DFT results

Cd3Zn2S2Te3 (11-20) surface (R3m, no. 160), film thickness 6.4 Å by GGA-PBEsol -> electron affinity χ 3.81 eV